Calculations on Ta2TeO8 (space group C2/m) with DFT (r2SCAN) yield a hydrostatic pressure coefficient of the energy gap of 53.0 meV/GPa, a theoretical dE_g/d ln V of -0.94 eV, a theoretical V(∂E_g^dir/∂V) of 0.78 eV and a bulk modulus B of 17.7 GPa.

Calculations on K₂BeTe₂ (space group Ibam) with r2SCAN+rVV10 yield a hydrostatic pressure coefficient of the energy gap of 21.0 meV/GPa, a theoretical dE_g/d ln V of -0.47 eV, a theoretical V(∂E_g^dir/∂V) of -0.43 eV and a bulk modulus B of 22.3 GPa.

With r2SCAN+U, we obtain for MgV₄O₈ (space group C2) a hydrostatic pressure coefficient of the energy gap of -28.5 meV/GPa, a theoretical dE_g/d ln V of 3.74 eV, a theoretical V(∂E_g^dir/∂V) of 3.02 eV, a fractional change in magnetic moment per fractional change in volume of 0.26 and a bulk modulus B of 131 GPa.

With r2SCAN+rVV10, we obtain for ordered TlTe₀.₅S₁.₅ (space group Pnma) a hydrostatic pressure coefficient of the energy gap of -91.9 meV/GPa, a theoretical dE_g/d ln V of 2.02 eV, a theoretical V(∂E_g^dir/∂V) of 1.56 eV and a bulk modulus B of 22.0 GPa.

With DFT (r2SCAN), we obtain for SnSbO4 (space group Cmmm) a hydrostatic pressure coefficient of the energy gap of 9.0 meV/GPa, a theoretical dE_g/d ln V of -1.64 eV, a theoretical V(∂E_g^dir/∂V) of -2.63 eV and a bulk modulus B of 182 GPa.

With r2SCAN+rVV10, we obtain for NH₄SmHP₃O₁₀ (space group P-1) (remark: 4f levels left out) a hydrostatic pressure coefficient of the energy gap of 72.5 meV/GPa, a theoretical dE_g/d ln V of -3.17 eV and a bulk modulus B of 43.7 GPa.

Calculations on vacancy-ordered double perovskite Rb₂PdCl₆ with r2SCAN+rVV10 yield a hydrostatic pressure coefficient of the energy gap of -91.9 meV/GPa, a theoretical dE_g/d ln V of 1.82 eV, a theoretical V(∂E_g^dir/∂V) of 1.76 eV and a bulk modulus B of 19.8 GPa.

With r2SCAN+rVV10, we obtain for BaCaZnP₂ (space group Cmc2₁) a hydrostatic pressure coefficient of the energy gap of -38.7 meV/GPa, a theoretical dE_g/d ln V of 2.04 eV, a theoretical V(∂E_g^dir/∂V) of 2.12 eV and a bulk modulus B of 52.6 GPa.